With rev-vdW-DF2 + harmonic transition-state theory, we obtain for N outdiffusion at Rh(211) (stepped surface) (1.4 N/nm², subsurface (≤ 2.15 Å deep) → surface, most stable site of each) (remark: this method missed its lab check) a log10 of the rate constant in s⁻¹ (200 °C) of 11.0, a log10 of the rate constant in s⁻¹ (300 °C) of 11.4 and a log10 of the rate constant in s⁻¹ (400 °C) of 11.6.
Calculations on outward migration of oxygen at Ru(0001) (initial state: most stable site 2.15–4.3 Å deep, final state: most stable subsurface site down to 2.15 Å, moving atom: the most weakly adsorbed of 6 O per cell (10.5 nm⁻²), others remain adsorbed) with RPBE + harmonic transition-state theory on rescaled rev-vdW-DF2 geometries and vibrations (remark: not checked against measurements) yield a log10 of the rate constant in s⁻¹ (200 °C) of 0.2, a log10 of the rate constant in s⁻¹ (300 °C) of 2.5 and a log10 of the rate constant in s⁻¹ (400 °C) of 4.1.
Calculations on outward diffusion of O at the Si/Ti-terminated Ti5Si3(0001) surface (the most weakly bound atom of an adsorbed layer of 10.4 O atoms/nm² (5 per cell), with the others left on the surface, from its most stable site 2.15 to 4.3 Å deep to that up to 2.15 Å deep) with RPBE + harmonic transition-state theory on rescaled rev-vdW-DF2 geometries and vibrations (remark: not checked against measurements) yield a log10 of the rate constant in s⁻¹ (200 °C) of -13.6, a log10 of the rate constant in s⁻¹ (300 °C) of -9.0 and a log10 of the rate constant in s⁻¹ (400 °C) of -5.7.
Calculations on outward migration of nitrogen at Mo(100) (initial state: most stable site 2.15–4.3 Å deep, final state: most stable subsurface site down to 2.15 Å, moving atom: the most weakly adsorbed of 4 N per cell (5.0 nm⁻²), others remain adsorbed) with BEEF-vdW + harmonic transition-state theory on rescaled rev-vdW-DF2 geometries and vibrations (remark: not checked against measurements) yield a log10 of the rate constant in s⁻¹ (200 °C) of -7.6, a log10 of the rate constant in s⁻¹ (300 °C) of -4.0 and a log10 of the rate constant in s⁻¹ (400 °C) of -1.5.